{"formula": "In-Ga-Zn oxide (amorphous, 4:2:3 metal atomic ratio)", "case": "O atom (neighbours Ga at 1.86 Å (which has 4 O), In at 2.18 Å (6 O), In at 2.18 Å (6 O)), sample 5, generated by quenching, no defect introduced", "xc": "r²SCAN ΔSCF", "remark": "not checked against measurements; a learned potential made the glass", "core-electron binding energy shift ΔCEBE of O 1s from the O mean in the defect-free film [eV]": 0.22}
{"formula": "aqueous cleavage of the Ge-O bond of Ge(GeH3)3-OH (a cluster model of germanium) by F⁻", "case": "explicit solvation by 3 further H2O, 1 mol dm⁻³ etchant, by an associative mechanism", "xc": "ωB97M-V/SMD//B3LYP-D4", "remark": "this method missed its lab check", "relative Gibbs energy of the pre-reactive complex (25 °C, separated reactants as zero) [kJ mol⁻¹]": 27.9, "Gibbs energy of the addition intermediate at 25 °C measured from the isolated reactants [kJ mol⁻¹]": 43.7, "Gibbs free energy of TS2 (Ge–O bond cleavage with H transfer) relative to the separated reactants at 25 °C [kJ mol⁻¹]": 75.0, "Gibbs free energy of the product complex relative to the separated reactants at 25 °C [kJ mol⁻¹]": 55.7}
{"formula": "dissociative attachment of a free electron to an isolated BiH molecule producing Bi and H⁻", "xc": "r²SCAN-D4//ωB97X-D3(BJ)", "remark": "not checked against measurements", "thermochemical threshold Eth(0 K) [eV]": 1.54}
{"formula": "the gas-phase dissociative ionization e⁻ + YHCl2 → YHCl⁺ + Cl + 2 e⁻", "xc": "ωB97M-V//ωB97X-D3(BJ)", "remark": "not checked against measurements", "thermochemical threshold Eth(0 K) [eV]": 11.76}
{"formula": "gaseous As(SH)3", "case": "name: tris(sulfanyl)arsine", "xc": "ωB97X-D3(BJ)", "distance from central As to ligand S [Å]": 2.226, "S–As–S interatomic angle [degrees]": 96}
{"formula": "Si2=N• dangling bond near the Si3N4/Si(001) interface", "case": "z = 0.1 Å into amorphous Si3N4, with z = 0 at interface 2", "xc": "DFT-r2SCAN", "remark": "one site in one model; shallow levels aren't counted", "most stable charge state over the full Si bandgap [e]": -1}
{"formula": "SiCl2OC(CH3)(CHC(CH3)(O)) on the Si-terminated PtSi(011) surface (b < a < c)", "xc": "rev-vdW-DF2", "remark": "this method missed its lab check; some starts fell apart, so it may be short-lived", "formation energy, gas references CH4, H2O, SiH4, HCl and H2 [eV]": 0.27}
{"formula": "adsorbate-free anatase TiO2(101)", "case": "ordered monolayer of the thiol C18H38S (R-SH → RS* + H*, R = octadecyl, H* on a surface anion)", "xc": "optB88-vdW on rev-vdW-DF2 geometries", "remark": "not checked against measurements; a small difference, which magnifies errors; at one density or more, protons moved, so the layer isn't quite the equation's product", "reaction energy per additional molecule as coverage goes from 2.58 to 3.45 nm⁻² (negative if favourable) [eV]": -2.9}
{"formula": "gaseous tris(acetylacetonato)iridium (Ir(acac)3)", "case": "C atom (bonded to 3 H and C; one of 6 alike), isolated molecule", "xc": "r²SCAN ΔSCF on r²SCAN+rVV10 geometries", "remark": "its lab check passed, but lacked some of these elements", "C 1s CEBE (vs. vacuum, calibrated to one measured line) [eV]": 290.35, "C 1s binding energy shift relative to C bonded to 4 H in gas-phase CH4 [eV]": -0.49, "C 1s binding-energy shift excluding final-state relaxation, relative to C coordinated to 4 H in gaseous CH4 [eV]": 0.48, "final-state term of ΔBE(C 1s) vs. gas-phase CH4 (reference C bonded to 4 H) [eV]": -0.97}
{"formula": "bixbyite In2O3", "sg": "Ia-3", "case": "vacancy of In, on the In site with 6 O neighbours at a mean 2.19 Å, net spin 2 μB at charge +1 and 1 μB at charge 0", "xc": "DFT-r2SCAN", "remark": "the same atoms are lower as another defect", "mass-weighted displacement ΔQ between charge states +1 and 0 [amu^½ Å]": 1.19, "ΔR_max between charge states +1 and 0 [Å]": 0.05}
{"formula": "AlN:Ca,Si (4.17 and 4.17 cat%, respectively), layered hexagonal structure with the layers fixed flat", "case": "σ = 0, single SQS configuration, Al44Ca2Si2N48", "xc": "HSE06 on r²SCAN+rVV10 geometries", "remark": "not checked against measurements", "valence band top measured from that of the wurtzite phase, using anion alignment [eV]": 0.76, "LUMO level relative to the wurtzite phase's LUMO, aligned at the anions [eV]": 0.15}
{"formula": "BaTl2", "sg": "P63/mmc, #194", "case": "relaxed using the r2SCAN functional", "xc": "r²SCAN with spin–orbit coupling", "ρλ along the a axis at constant λ [×10⁻¹⁶ Ω m²]": 134, "(ρ₀λ)_c, constant mean free path [×10⁻¹⁶ Ω m²]": 188, "ρλ (constant λ, from direction-averaged σ) [×10⁻¹⁶ Ω m²]": 148}
{"formula": "gaseous TiClI⁻", "case": "quartet, anion of: chloroiodotitanium", "xc": "r²SCAN-D4//ωB97X-D3(BJ)", "remark": "a ground state's spin is unsure", "Eel(doublet) − Eel(quartet) [eV]": 0.31}
{"formula": "gas-phase reaction Si(NHtBu)4 → Si(NHtBu)3 + NHtBu", "xc": "PBE0-D3(BJ)", "interatomic distance from silicon to the nitrogen atom of the leaving ligand in the reactant [Å]": 1.717, "total Mayer-Wiberg bond order to the leaving ligand": 0.83, "inverse compliance constant of the breaking bond [N/m]": 415, "q_Bader(leaving ligand) in the reactant [e]": -0.79, "De (frozen fragment geometries) [kJ mol⁻¹]": 450}
{"formula": "low-density amorphous InGaZnO4 (4.75 g/cm³)", "case": "O atom (bonded to 1 In, 1 Ga and 1 Zn; 3.10 Å from the defect) at an O vacancy holding one H (charge -1; as H on metal; the missing O was bonded to 1 In, 1 Ga and 1 Zn; nearest metals In at 1.7 Å, Zn at 1.8 Å, Ga at 2.3 Å, In at 3.7 Å and In at 4.2 Å)", "xc": "HSE06 on r²SCAN geometries", "remark": "such values missed their lab check; a learned potential made the glass; metals trap two of the electrons, and in HSE06 such forms are almost never as stable as charge +1", "¹⁷O quadrupole coupling constant (C_Q) [MHz]": -5.40}
{"formula": "gaseous Mo(PF3)⁻", "case": "quartet, anion of: (trifluorophosphine)molybdenum", "xc": "ωB97M-V//ωB97X-D3(BJ)", "remark": "a ground state's spin is unsure; spin-contaminated", "sextet–quartet electronic energy gap, E(sextet) − E(quartet) [eV]": 0.09}
{"formula": "InP", "case": "point defect In_i, charge +2, spin 1/2, about Td symmetry, nucleus: P with 5 In at 2.62 to 2.69 Å, 2.62 Å from the atom with the most spin, mean of 4 alike", "xc": "DFT-HSE06", "remark": "the isotropic part lacks core polarization", "³¹P isotropic hyperfine interaction a_iso [MHz]": 169, "b(³¹P) (A∥ = a + 2b) [MHz]": 9.63}
{"formula": "one copper atom incorporated on the nickel sublattice of NiSi at 0.3 Å below the Ni/Si-terminated (111) face", "case": "indexed with b < a < c", "xc": "rev-vdW-DF2", "Δz of Cu from the topmost clean-surface atoms (positive outward) [Å]": -0.13, "Cu off-centering distance [Å]": 0.19, "d_min(Cu–Si) [Å]": 2.37, "d_min(Cu–Ni) [Å]": 2.58, "Bader charge on Cu [e]": -0.21, "maximal displacement magnitude among host atoms [Å]": 0.23}
{"formula": "amorphous In-Ga oxide (In:Ga = 2:1)", "case": "O atom (bonded to 4 In at 2.06 to 2.34 Å), defect-free, quenched sample 1", "xc": "r²SCAN with semicore states", "remark": "such values missed their lab check; a learned potential made the glass", "¹⁷O quadrupole coupling constant (C_Q) [MHz]": -1.94}
{"formula": "an isolated pair of neutral Mg and Zr atoms", "case": "lowest electronic state found, relative to the separate atoms", "xc": "scalar-relativistic CCSD(T)", "remark": "not checked against measurements", "interaction potential at an internuclear distance of 2 Å [eV]": 3.412, "interaction potential at an internuclear distance of 2.2 Å [eV]": 1.742, "interaction potential at an internuclear distance of 2.6 Å [eV]": 0.361}
{"formula": "gas-phase dissociative electron attachment e⁻ + IrCp(py) → Ir(py) + Cp⁻", "case": "py: pyridine", "xc": "PBE0-D3(BJ)//ωB97X-D3(BJ)", "remark": "not checked against measurements", "thermochemical threshold Eth(0 K) [eV]": 3.35}
{"formula": "a-SiO2 slab with 4.1 surface OH per nm²", "case": "reaction O-H* + Ru(cymene)(chd) → O-Ru(chd)(cymene·H)* (Ru(cymene)(chd) = (1,3-cyclohexadiene)(p-cymene)ruthenium) at a full inhibitor layer of bis(dimethylamino)dimethylsilane (bound by SiMe2(NMe2)2 + H* → SiC4H12N* + C2H7N; 2.1 per nm²), 1.45 nm² supercell", "xc": "rev-vdW-DF2//r²SCAN+rVV10", "remark": "not checked against measurements; from a constrained structure, not a true saddle; one patch of a glass that a learned potential made; the slab has a lower form", "TS energy relative to separated reactants [eV]": 1.47, "energy barrier with respect to the adsorbed state [eV]": 2.20, "shift of the transition-state energy by the inhibitor, inhibited less uninhibited surface, each at its best site [eV]": 1.21}
{"formula": "bare tungsten(110)", "case": "reaction [CH2O]* + HfCp(NMe2)3 → NMe2* + [CH2O]Hf(C5H5)(NMe2)2* (HfCp(NMe2)3 = (cyclopentadienyl)tris(dimethylamido)hafnium) at a full inhibitor layer of trimethoxy(propyl)silane (bound by Si(nPr)(OMe)3 → SiC5H13O2* + CH2O* + ½ H2; 2.0 per nm²), at a gas pressure of 10 Pa, in a 1.48 nm² simulation cell", "xc": "transition-state theory on r²SCAN+rVV10", "remark": "not checked against measurements; from a constrained structure, not a true saddle; the final products' energy is unknown; with estimated vibrations", "log10 of the site-normalized net reaction rate in s⁻¹ at 150 °C, with competing channels neglected": -31.4, "log10 of the site-normalized net reaction rate in s⁻¹ at 250 °C, with competing channels neglected": -26.8, "log10 of the site-normalized net reaction rate in s⁻¹ at 350 °C, with competing channels neglected": -23.6}
{"formula": "Rh(CH3C(O)CHC(CH2)O)(C2H4)2 adsorbed on Rh(111) precovered with 23.5 B per nm²", "case": "1.57 nm² cell", "xc": "rev-vdW-DF2", "remark": "the surface itself rearranges; the layer rearranges into a lower form than its reference; the search may have missed a lower arrangement of the layer", "longest C–O bond in the adsorbed species [Å]": 1.51}
{"formula": "clean (0001) surface of ruthenium", "case": "C atom (bonded to 3 H and N; one of 6 alike) of intact adsorbed HfCp(NMe2)3, adsorbate coverage of 0.99 per nm²", "xc": "r²SCAN ΔSCF on r²SCAN+rVV10 geometries", "remark": "its lab check passed, but had no case like this", "C 1s binding energy (referenced to the Fermi level, calibrated to one measured line) [eV]": 285.61}
{"formula": "C at the coincidence interface of Ir(111) with Ti(0001)", "case": "one solute atom per 1.02 nm², matched at 16:13 surface cells, rotated by 13.9°, Ti strained by 2.7% and 2.7%", "xc": "RPBE", "remark": "the same calculation in r2SCAN missed its lab check; an idealized interface, with no sites tried inside the Ti; the interface's composition is only metastable; a lower structure may exist; the conductor would break within itself first", "change in Griffith work of interfacial separation per solute atom (Rice-Wang, negative if embrittling), solute on the iridium fracture surface [eV]": -0.09}
{"formula": "3-layer stack of BN in Ab Ca Ab stacking", "case": "site letters run upward through the stack, cations lowercase and anions uppercase", "xc": "DFT (LDA)", "remark": "not checked against measurements", "out-of-plane distance between the interfacial atomic planes of layers 1 and 2 from the bottom [Å]": 3.224, "out-of-plane distance between the interfacial atomic planes of layers 2 and 3 from the bottom [Å]": 3.224}
{"formula": "thermal ALD of RhAl on Al/Rh-terminated RhAl(110) from Rh(acac)(CO)2, then Al(CH3)3", "case": "doses: 10 Pa for 2 s then 100 Pa for 10 s, with 5 s purges, acac: acetylacetonate", "xc": "a mean-field microkinetic model on r²SCAN+rVV10//rev-vdW-DF2 (worse than guessing on published processes)", "remark": "this model missed its lab check; the model has no sink for the precursor's carbon, so any that stays limits growth; saturation is unsure, as dense layers rebuild the surface; no growth of RhAl, with solid C favoured; that may be false, as this functional puts deposition too far uphill; not yet steady", "net Al growth per cycle at 200 °C [atoms/nm²]": 0.0074, "net Rh growth per cycle at 200 °C [atoms/nm²]": 0.00, "net Al growth per cycle at 300 °C [atoms/nm²]": 0.075, "net Rh growth per cycle at 300 °C [atoms/nm²]": 0.030}
{"formula": "Cu5Lu", "sg": "F-43m, #216", "case": "relaxed using the r2SCAN functional", "xc": "PBEsol + Boltzmann transport with a constant mean free path", "remark": "the same calculation in r2SCAN missed its lab check", "1/(e·abs(mean RH)) at 295 K [×10²² cm⁻³]": 6.28, "Hall mobility μH at 295 K per nanometer of mean free path [cm² V⁻¹ s⁻¹]": 0.688}
{"formula": "decomposition of surface-bound CH3CHOH to surface-bound CH3CHO and hydrogen adatom on Ir(111)", "xc": "RPBE//rev-vdW-DF2", "remark": "not checked against measurements", "energy change of the surface reaction, each species adsorbed on its own [eV]": 0.10}
{"formula": "AsGa", "case": "H_i–v_As, charge +1, spin 1/2, about Cs symmetry, nucleus: As with 4 Ga at 2.44 to 2.46 Å, 2.46 Å from the atom with the most spin", "xc": "DD-PBE0 on HSE06 geometries", "remark": "this charge is never the stable one", "⁷⁵As nuclear quadrupole coupling constant [MHz]": 20.7, "integrated spin magnetization in the atom's Voronoi volume [electrons]": 0.069}
{"formula": "In-Ga-Zn oxide (amorphous, 10:1:1 metal atomic ratio)", "case": "Zn atom (bonded to 4 O; 4.00 Å from the defect) at interstitial H (charge +1; as a hydroxyl; nearest metals In at 2.5 Å, In at 2.6 Å, In at 2.7 Å, In at 2.9 Å and In at 3.1 Å)", "xc": "DFT-r2SCAN", "remark": "not checked against measurements; a learned potential made the glass; includes a lasting rearrangement of the glass; without the cell's charged background, about 0.2 eV higher per unit of positive charge; with the core hole its sign may differ", "Zn 1s binding energy shift without final-state effects, relative to the Zn average in the defect-free film [eV]": 0.29, "initial-state ΔBE(Zn 1s) vs. the same atom without the defect [eV]": 0.12}